Crystal; Symmetry; System; Functional; Remark; Result
Ti3Mn3Sn2; P-6m2; -; SCAN; doubtful; "average DOS within approximately ±0.2 eV of the Fermi level 0.700 states/eV per atom; spin polarization around the Fermi energy -53.28 %; largest atomic spin magnetic moment 3.494 μ_B"
hcp copper; P63/mmc; -; DFT (PBEsol); -; "average DOS within approximately ±0.2 eV of the Fermi level 0.323 states/eV per atom; average vF 9.636 10⁵ m/s"
TaP; P-6m2; -; PW91; -; "average DOS within approximately ±0.2 eV of the Fermi level 0.157 states/eV per atom; average vF 4.055 10⁵ m/s"
Ag6InSn; Pmm2; +1.5% biaxial strain in the (100) plane; r2SCAN meta-GGA; -; average DOS within approximately ±0.2 eV of the Fermi level 0.290 states/eV per atom
Sr2NbPbO6; P4/mmm; -; DFT (PBEsol); -; average DOS within approximately ±0.2 eV of the Fermi level 0.085 states/eV per atom
CoGe2NiSi4; Pm; at the lattice parameters of CoPt2NiSi4; DFT (PBE); -; average DOS within approximately ±0.2 eV of the Fermi level 0.461 states/eV per atom
HfCo2Si; P4/mmm; -; DFT (PBEsol); -; average DOS within approximately ±0.2 eV of the Fermi level 0.706 states/eV per atom
Mg2PtPb intermetallic; P63/mmc; -; WC; -; average DOS within approximately ±0.2 eV of the Fermi level 0.204 states/eV per atom
HfNbSi4; F222; -; RPBE; -; average DOS within approximately ±0.2 eV of the Fermi level 0.232 states/eV per atom
SrZrPd4Ga4 intermetallic; P4mm; -; r2SCAN meta-GGA; -; average DOS within approximately ±0.2 eV of the Fermi level 0.510 states/eV per atom
In2CdGeO6; P-6m2; at the lattice parameters of ZnIn2GeO6; DFT (PBEsol); -; average DOS within approximately ±0.2 eV of the Fermi level 0.093 states/eV per atom
Co3Ti3Si2Ge; P-6; (0001) plane strained biaxially by +2%; DFT (PBE); -; "average DOS within approximately ±0.2 eV of the Fermi level 0.850 states/eV per atom; spin polarization around the Fermi energy 9.50 %; largest atomic spin magnetic moment 0.399 μ_B; elastic strain energy 6.370 meV/atom; average in-plane stress (σxx + σyy)/2 (tensile > 0) 3.425 GPa"
hafnium niobium nitride HfNbN2; P4/mmm; -; WC+SOC; -; average DOS within approximately ±0.2 eV of the Fermi level 0.424 states/eV per atom
Nb3TaAs2P2; Cm; -; DFT (PBE); -; average DOS within approximately ±0.2 eV of the Fermi level 0.181 states/eV per atom
hafnium zirconium titanium nitride HfZrTi2N4; Pmm2; -; DFT (PBEsol); -; average DOS within approximately ±0.2 eV of the Fermi level 0.273 states/eV per atom
V2Ti3CN4; R3m; -; DFT (PBE); -; average DOS within approximately ±0.2 eV of the Fermi level 0.485 states/eV per atom
zinc lead selenide ZnPbSe2; P4mm; P = 2 GPa; r2SCAN+rVV10; -; "average DOS within approximately ±0.2 eV of the Fermi level 0.185 states/eV per atom; average vF 5.326 10⁵ m/s"
theta-TaN; P-6m2; -3% biaxial strain in the (0001) plane; optB88-vdW; -; "average DOS within approximately ±0.2 eV of the Fermi level 0.031 states/eV per atom; elastic strain energy 52.07 meV/atom; average in-plane stress (σxx + σyy)/2 (tensile > 0) -26.57 GPa"
Ni3PdGe2Si2; Pm; (010) plane strained biaxially by -0.75%; AM05; -; average DOS within approximately ±0.2 eV of the Fermi level 0.294 states/eV per atom
PtLiSi; F-43m; -; r2SCAN meta-GGA; -; "average DOS within approximately ±0.2 eV of the Fermi level 0.421 states/eV per atom; average vF 8.769 10⁵ m/s"
Ni4Pd intermetallic; Immm; -; vdW-DF2; -; "average DOS within approximately ±0.2 eV of the Fermi level 1.657 states/eV per atom; spin polarization around the Fermi energy -81.16 %; largest atomic spin magnetic moment 0.668 μ_B"
iron nickel telluride FeNiTe2; P-3m1; -3.6% (11-20) biaxial strain, out-of-plane dimension fixed; DFT (PBEsol); -; "average DOS within approximately ±0.2 eV of the Fermi level 0.832 states/eV per atom; average vF 3.388 10⁵ m/s; elastic strain energy 44.78 meV/atom; average in-plane stress (σxx + σyy)/2 (tensile > 0) -12.68 GPa"
ReHfS3Se; P3m1; -; vdW-DF-C09; -; average DOS within approximately ±0.2 eV of the Fermi level 0.472 states/eV per atom
tantalum vanadium sulfide TaVS5; I4mm; at the lattice parameters of TaNbS5; DFT (PBEsol); -; "average DOS within approximately ±0.2 eV of the Fermi level 0.608 states/eV per atom; spin polarization around the Fermi energy 25.35 %; largest atomic spin magnetic moment 0.533 μ_B"